Crystal	Space group	Theory	Result
rhombohedral Sc4Co2NiZn	R-3m, no. 166	SevenNet-l3i5 (machine-learned potential)	shear modulus (Hill average) 29.35 GPa; Young's modulus (Hill average) 80.32 GPa; elastic constant C11 142.5 GPa; elastic constant C12 89.18 GPa; elastic constant C13 82.69 GPa; elastic constant C33 124.0 GPa
monoclinic gadolinium titanate (Gd2Ti2O7)	C2/m, no. 12	CHGNet 0.3.0 (machine-learned potential)	shear modulus (Hill average) 26.78 GPa; Young's modulus (Hill average) 74.02 GPa; Poisson's ratio (Hill average) 0.382; longitudinal speed of sound in a polycrystal 5.260 km/s; transverse speed of sound in a polycrystal 2.300 km/s; elastic Debye temperature 309.7 K